Simulation summary

With r2SCANh, we obtain for Ca8Ta11SbO38 (P2) a cell volume per atom of 13.6 Å3/atom. Calculations on CdBeSi2P4 (I-4, tetragonal) (face: (1 1 0)) with a search for surface states (r2SCAN+rVV10) yield a calculated surface band gap of 0.83 eV. Calculations on the (111) surface plane of WSn4Hg3Ag8Se16 (P1, triclinic) with r2SCAN+rVV10 yield a surface energy σ of 0.31 J/m2. Calculations on the (210) surface of Heusler LiNi2Ge (Fm-3m) (no spin) with r2SCAN yield an E_vac − EF of 3.85 eV. Calculations on IrNd3 (Pnma, orthorhombic) with r2SCAN+rVV10 (remark: 4f moments left out) yield a total magnetic moment per atom of 0.08 μB per atom. Calculations on PtGe2Si21O48 (C2, monoclinic) (no spin) with r2SCAN yield a formation enthalpy of -2.75 eV atom⁻¹. Calculations on the (001) surface plane of ZnMgSe2 (P-4m2, tetragonal) with r2SCAN+rVV10 yield a surface energy σ of 0.66 J/m2. With r2SCAN+rVV10, we obtain for the (110) surface of MoB4 (Immm) a surface energy σ of 2.39 J/m2. Calculations on the (311) surface of YRh2 (Fd-3m) with r2SCAN (remark: on (311), next to Rh and Y) yield a r²SCAN co-adsorption energy of adjacent H2 fragments of -1.83 eV. With r2SCAN+rVV10, we obtain for ZrTi2Ge (P42/n) a B0 of 122 GPa. Calculations on CsDyCdTe3 (Cmcm) with r2SCAN+rVV10 (remark: 4f moments left out) yield a total magnetic moment per atom of 0.00 μB per atom. Calculations on the (210) surface of Zr2ZnGa2 (P4/mbm) with r2SCAN yield an E_vac − EF of 4.35 eV. With r2SCAN, we obtain for the (110) surface of VFe2B4 (Immm) a surface energy σ of 2.47 J/m2. With r2SCAN+rVV10, we obtain for SmZnPO (R-3m) (remark: 4f moments left out) a total magnetic moment per atom of 0.00 μB per atom. With a fit to the RPA's screening (on r2SCAN's bands), we obtain for Li2GeS3 (P61, hexagonal) an inverse screening radius of 1.20 Å⁻¹. Calculations on WSr3O6 (Cc, monoclinic) with HSE06 yield a total magnetic moment per atom of 0.00 μB per atom.